Simulation summary

Formula	Symmetry	System	Method	Remark	E$_{f}$ [eV atom⁻¹]
Hf1 S8 Ti3	R-3m	-	r²SCAN+D3(BJ)	-	-1.6
Nb2SSeTe2	P3m1	P3m1 order with 27% unlike pairs	r²SCAN	doubtful: it includes the strain energy of another functional's geometry	-0.8
Br1 F3 K2 Pd1	Amm2	-	WC	-	-2.0
Hg2 Mo1 N4 W1	P-6m2	-	AM05	-	-0.2
As1 Sc4 Se3	Cmmm	-	r²SCAN+rVV10	doubtful: it includes the strain energy of another functional's geometry	-1.8
Sb4S3Se2Te	P3m1	-	r²SCAN	doubtful: it includes the strain energy of another functional's geometry	-0.2
Al1 Cu1 Pd2	P4/mmm	-	LDA	-	-0.7
silver aluminum telluride	Pna2$_{1}$	-	TM	doubtful: it includes the strain energy of another functional's geometry	-0.2
Al1 Pd7	P-1	-	r²SCAN+SOC	doubtful: it includes the strain energy of another functional's geometry	-0.3
C2 Sc2 Ti1	C2/m	-	r²SCAN	-	-0.7
ZrPt2SSe5	P3m1	-	PET-OMat-S (machine-learned potential)	doubtful: it includes the strain energy of another functional's geometry	-0.7
Mn1 Pd6 Zr1	P4/mmm	-	r²SCAN	-	-0.6